DFT results

Ge2InSbSe5 in No. 160 was studied in r²SCAN+rVV10, where its calculated E_gap equals 0.00 eV. Within PBE+D3(BJ), AlBAs2 in No. 160 is found to have a calculated direct gap Eg,dir of 0.634 eV. Within DFT-PBEsol, ScAlGeO in R-3m is found to have a volume per atom of 16.0 Å3/atom. NaAgH2O2 in No. 28 (under biaxial strain of +2.4% in the (010) plane, other dimensions fixed) was studied in DFT-PBEsol, where its mean nearest-neighbour (NN) spacing equals 1.400 angstrom, its shortest O–neighbor distance in the first coordination shell equals 0.983 angstrom and its distance from O to its farthest first-shell neighbor equals 0.989 angstrom.